Calculated properties

With PBEsol+D3(BJ), we obtain for Sr8BiSb3O2 in Amm2 (remark: doubtful: it includes the strain energy of another functional's geometry) an energy of mixing from Sr4Bi2O and Sr4Sb2O in the I4/mmm structure of 1.440 meV/atom.